{"formula": "gaseous GeCl3(OMe)", "case": "name: trichloro(methoxy)germane", "xc": "binary-encounter-Bethe (BEB) theory on G0W0 levels//ωB97X-D3(BJ)", "remark": "not checked against measurements", "total electron-impact ionization cross section Q_ion(100 eV) [Å²]": 16.7, "total electron-impact ionization cross section Q_ion(200 eV) [Å²]": 13.1, "total electron-impact ionization cross section Q_ion(500 eV) [Å²]": 7.59, "total electron-impact ionization cross section Q_ion(1000 eV) [Å²]": 4.57}
{"formula": "gaseous SnCl4(NHMe2)", "case": "name: tetrachloro(dimethylamine)tin", "xc": "binary-encounter-Bethe (BEB) theory on G0W0 levels//ωB97X-D3(BJ)", "remark": "not checked against measurements", "total electron-impact ionization cross section Q_ion(100 eV) [Å²]": 24.6, "total electron-impact ionization cross section Q_ion(200 eV) [Å²]": 18.9, "total electron-impact ionization cross section Q_ion(500 eV) [Å²]": 10.8, "total electron-impact ionization cross section Q_ion(1000 eV) [Å²]": 6.50}
{"formula": "gaseous BMe2Cl", "case": "name: chlorodimethylborane", "xc": "binary-encounter-Bethe (BEB) theory on G0W0 levels//ωB97X-D3(BJ)", "remark": "not checked against measurements", "total electron-impact ionization cross section Q_ion(100 eV) [Å²]": 11.2, "total electron-impact ionization cross section Q_ion(200 eV) [Å²]": 8.70, "total electron-impact ionization cross section Q_ion(500 eV) [Å²]": 5.01, "total electron-impact ionization cross section Q_ion(1000 eV) [Å²]": 3.01}
{"formula": "gaseous Si(SiMe3)F3", "case": "name: trifluoro(trimethylsilyl)silane", "xc": "binary-encounter-Bethe (BEB) theory on G0W0 levels//ωB97X-D3(BJ)", "remark": "not checked against measurements", "total electron-impact ionization cross section Q_ion(100 eV) [Å²]": 17.7, "total electron-impact ionization cross section Q_ion(200 eV) [Å²]": 14.6, "total electron-impact ionization cross section Q_ion(500 eV) [Å²]": 8.84, "total electron-impact ionization cross section Q_ion(1000 eV) [Å²]": 5.43}
{"formula": "gaseous RuO2(OH)2", "case": "name: dihydroxodioxoruthenium", "xc": "binary-encounter-Bethe (BEB) theory on G0W0 levels//ωB97X-D3(BJ)", "remark": "not checked against measurements", "total electron-impact ionization cross section Q_ion(100 eV) [Å²]": 11.7, "total electron-impact ionization cross section Q_ion(200 eV) [Å²]": 10.2, "total electron-impact ionization cross section Q_ion(500 eV) [Å²]": 6.43, "total electron-impact ionization cross section Q_ion(1000 eV) [Å²]": 4.02}
{"formula": "gaseous PtOBr", "case": "name: bromooxoplatinum", "xc": "binary-encounter-Bethe (BEB) theory on G0W0 levels//ωB97X-D3(BJ)", "remark": "not checked against measurements; a ground state's spin is unsure; spin-contaminated", "total electron-impact ionization cross section Q_ion(100 eV) [Å²]": 11.1, "total electron-impact ionization cross section Q_ion(200 eV) [Å²]": 9.02, "total electron-impact ionization cross section Q_ion(500 eV) [Å²]": 5.41, "total electron-impact ionization cross section Q_ion(1000 eV) [Å²]": 3.30}
{"formula": "gaseous TiClBr3", "case": "name: tribromochlorotitanium", "xc": "binary-encounter-Bethe (BEB) theory on G0W0 levels//ωB97X-D3(BJ)", "remark": "not checked against measurements", "total electron-impact ionization cross section Q_ion(100 eV) [Å²]": 18.0, "total electron-impact ionization cross section Q_ion(200 eV) [Å²]": 13.8, "total electron-impact ionization cross section Q_ion(500 eV) [Å²]": 7.82, "total electron-impact ionization cross section Q_ion(1000 eV) [Å²]": 4.68}
{"formula": "gaseous ZnMeCl", "case": "name: chloro(methyl)zinc", "xc": "binary-encounter-Bethe (BEB) theory on G0W0 levels//ωB97X-D3(BJ)", "remark": "not checked against measurements", "total electron-impact ionization cross section Q_ion(100 eV) [Å²]": 9.37, "total electron-impact ionization cross section Q_ion(200 eV) [Å²]": 7.75, "total electron-impact ionization cross section Q_ion(500 eV) [Å²]": 4.87, "total electron-impact ionization cross section Q_ion(1000 eV) [Å²]": 3.08}
{"formula": "gaseous B2(OH)4", "case": "name: tetrahydroxydiboron", "xc": "binary-encounter-Bethe (BEB) theory on G0W0 levels//ωB97X-D3(BJ)", "remark": "not checked against measurements", "total electron-impact ionization cross section Q_ion(100 eV) [Å²]": 11.1, "total electron-impact ionization cross section Q_ion(200 eV) [Å²]": 9.48, "total electron-impact ionization cross section Q_ion(500 eV) [Å²]": 5.89, "total electron-impact ionization cross section Q_ion(1000 eV) [Å²]": 3.65}
{"formula": "gaseous InBr3", "case": "name: indium tribromide", "xc": "binary-encounter-Bethe (BEB) theory on G0W0 levels//ωB97X-D3(BJ)", "remark": "not checked against measurements", "total electron-impact ionization cross section Q_ion(100 eV) [Å²]": 15.3, "total electron-impact ionization cross section Q_ion(200 eV) [Å²]": 11.8, "total electron-impact ionization cross section Q_ion(500 eV) [Å²]": 6.85, "total electron-impact ionization cross section Q_ion(1000 eV) [Å²]": 4.15}
{"formula": "gaseous ZrF4(PMe3)", "case": "name: tetrafluoro(trimethylphosphine)zirconium", "xc": "binary-encounter-Bethe (BEB) theory on G0W0 levels//ωB97X-D3(BJ)", "remark": "not checked against measurements", "total electron-impact ionization cross section Q_ion(100 eV) [Å²]": 20.8, "total electron-impact ionization cross section Q_ion(200 eV) [Å²]": 17.5, "total electron-impact ionization cross section Q_ion(500 eV) [Å²]": 10.8, "total electron-impact ionization cross section Q_ion(1000 eV) [Å²]": 6.69}
{"formula": "gaseous GeH3Me", "case": "name: methylgermane", "xc": "binary-encounter-Bethe (BEB) theory on G0W0 levels//ωB97X-D3(BJ)", "remark": "not checked against measurements", "total electron-impact ionization cross section Q_ion(100 eV) [Å²]": 7.53, "total electron-impact ionization cross section Q_ion(200 eV) [Å²]": 5.66, "total electron-impact ionization cross section Q_ion(500 eV) [Å²]": 3.17, "total electron-impact ionization cross section Q_ion(1000 eV) [Å²]": 1.89}